Crystal	Symmetry	Method	Result
C₁₈H₂₁O₆P	P1	HSE06 hybrid DFT	calculated bandgap energy 4.99 eV
Li₃CmS₃	R-3	r²SCAN shifted to the HSE06 gap	real part of the refractive index at 589 nm with the electric field perpendicular to c 2.22; refractive index along the c axis at 589 nm 2.23
CrNaS₄Ti	Cm	r²SCAN shifted to the HSE06 gap	long-wavelength refractive index 2.96; electronic contribution to the dielectric constant 8.76; RI at 589 nm 2.95; optical anisotropy Δn in the long-wavelength limit 0.771; birefringence Δn at 589 nm 1.517; photon energy hν at the 1 per micron onset of direct absorption 1.21 eV
Ir₆Ti₃V	P2₁/m	r2SCAN meta-GGA	heat of formation -0.76 eV per atom
ordered Ba₀.₅Ca₀.₅Bi₂O₄	R3m	r2SCAN meta-GGA	mn* parallel to the (001) plane 0.62 mₑ; electron mass parallel to the c-axis 1.1 mₑ
Zr2TcPd	Fm-3m	r2SCAN meta-GGA	zirconium 4d density of states at the Fermi energy per eV per zirconium atom 0.78; technetium 4d density of states at the Fermi energy per eV per technetium atom 0.53; palladium 4d density of states at the Fermi energy per eV per palladium atom 0.41
cubic magnesium hexafluorozirconate	-	r2SCAN meta-GGA	rigidity modulus 39.5 GPa; tensile modulus 102 GPa; transverse contraction ratio 0.29; mass density 3.00 g/cm^3; modulus of hydrostatic compression 81.5 GPa; A^U 3.1
FrHS2O6F2	C2/c	r²SCAN shifted to the HSE06 gap	photon energy hν at the 1 per micron onset of direct absorption 8.72 eV; calculated offset of the absorption onset above the band gap 1.15 eV; photon energy hν at the 10 per micron onset of direct absorption 9.79 eV; α_direct at λ = 589 nm 0.00 per μm; ideal solar cell efficiency η (thickness L = 0.5 μm, direct absorption) 0.0 %
Cs2Pb(CO3)2	R-3m	r²SCAN shifted to the HSE06 gap	photon energy hν at the 1 per micron onset of direct absorption 5.55 eV; calculated offset of the absorption onset above the band gap 0.34 eV; photon energy hν at the 10 per micron onset of direct absorption 5.79 eV; α_direct at λ = 589 nm 0.00 per μm; ideal solar cell efficiency η (thickness L = 0.5 μm, direct absorption) 0.0 %
KPb2NpO6	C2/m	r2SCAN meta-GGA	cell volume per atom 18.1 A^3/atom
Ca2GeI6	P-31m	r²SCAN+rVV10 shifted to the HSE06 gap	real part of the refractive index at 589 nm with the electric field perpendicular to c 2.34; refractive index along the c axis at 589 nm 2.29
Sr4Zn3Al	Pmm2	r2SCAN meta-GGA	occupation n_3d per Zn atom 10; occupied Zn 3d band centre relative to EF -7.29 eV; occupation n_3p per Al atom 3.5; occupied Al 3p band centre relative to EF -1.36 eV
BaBiCr₂O₈	C2/m	r²SCAN+U	Cr atomic magnetic moment μ(Cr) 0.42 μB
IrLi₅O₆	C2/m	r2SCAN meta-GGA	occupation n_5d per Ir atom 5.9; occupied Ir 5d band centre relative to EF -5.83 eV; occupation n_2p per O atom 5.0; occupied O 2p band centre relative to EF -2.81 eV
N₇NaP₄	Pmn2₁	r2SCAN meta-GGA	electron mass parallel to the c-axis 0.54 mₑ; electron effective mass along the b axis 4.6 mₑ; conduction-band effective mass along a 5.4 mₑ
As₄Fe₄Hf₃	Pm	r2SCAN meta-GGA	mean Bader charge on hafnium atoms 1.54 e; mean Bader charge on iron atoms 0.12 e; mean Bader charge on arsenic atoms -1.28 e
CsLuSe₂	R-3m	r²SCAN+rVV10	cell volume per atom 30.6 A^3/atom
AsGa₃Pt₄Sr₂	P-4m2	r2SCAN meta-GGA	ε2^inter(0.5 eV) 58; ε2^inter(0.75 eV) 44; ε2^inter(1 eV) 30; ε2^inter(1.25 eV) 29; ε2^inter(1.5 eV) 34; ε2^inter(2 eV) 15
TlRu(PO4)2	R-3	r2SCAN meta-GGA	magnetic moment 0.00 μB per atom
Rh₂SrZn₃	P6/mmm	r2SCAN meta-GGA	unscreened plasma frequency 2.85 eV; RMS Fermi velocity 5.04 ×10⁵ m/s; product of electrical resistivity ρ and carrier mean free path λ 32.1 ×10⁻¹⁶ Ω m²; minimum plasma frequency 2.54 eV; ωp,max 3.39 eV; best-axis ρλ 25.0 ×10⁻¹⁶ Ω m²
Au₂Mg₈Rh	C2/m	r2SCAN meta-GGA	occupation n_4d per Rh atom 9.1; occupied Rh 4d band centre relative to EF -2.13 eV; occupation n_5d per Au atom 9.8; occupied Au 5d band centre relative to EF -5.25 eV
BiCl₆InPb	P-31c	r²SCAN+rVV10 shifted to the HSE06 gap	long-wavelength refractive index 2.05; electronic contribution to the dielectric constant 4.21; RI at 589 nm 2.16; optical anisotropy Δn in the long-wavelength limit 0.028; birefringence Δn at 589 nm 0.021; Abbe value 12
GeIn₃Pd₁₂	P4/mmm	r2SCAN meta-GGA	(ρλ)_max (worst transport axis) 16.1 ×10⁻¹⁶ Ω m²
AsBrCaYb	R3m	r²SCAN+rVV10	occupation n_5d per Yb atom 1.5; occupation n_4f per Yb atom 13.8; occupied Yb 4f band centre relative to EF -0.12 eV; occupation n_4s per As atom 1.5; occupied As 4s band centre relative to EF -10.78 eV; occupation n_4p per As atom 4.4
Y6PuO12	R-3	r2SCAN meta-GGA	hole effective mass in the ab plane 23 mₑ; c-axis hole effective mass 14 mₑ
K5HCl4	R-3m	r²SCAN+rVV10	energy spacing of the two uppermost valence bands 2.02 eV
CrO₄Sr₂	Pnma	r²SCAN+U	electron mass parallel to the c-axis 1.1 mₑ; electron effective mass along the b axis 1.2 mₑ; conduction-band effective mass along a 1.3 mₑ
La6GeTe5	C2/m	r²SCAN+rVV10	C11 98.6 GPa; C12 31.7 GPa; C13 48.0 GPa; C22 97.8 GPa; C23 47.8 GPa; C33 81.1 GPa
Co₃FeTi₂	R-3m	r2SCAN meta-GGA	titanium 3d density of states at the Fermi energy per eV per titanium atom 0.92; iron 3d density of states at the Fermi energy per eV per iron atom 0.56; cobalt 3d density of states at the Fermi energy per eV per cobalt atom 0.87
Tl3Bi3ZrSe8	R-3m	r²SCAN+rVV10	first-neighbor distance r(Zr–Se) 2.74 Å; first-neighbor distance r(Bi–Se) 2.93 Å; first-neighbor distance r(Tl–Se) 3.21 Å
CaCu₉Ge₄	I4/mcm	r2SCAN meta-GGA	mean Bader charge on calcium atoms 1.46 e; mean Bader charge on copper atoms -0.06 e; mean Bader charge on germanium atoms -0.22 e
Ca2Pd4AlSi3	P-4m2	r2SCAN meta-GGA	ε2^inter(3 eV) 5.1; ε2^inter(5 eV) 5.7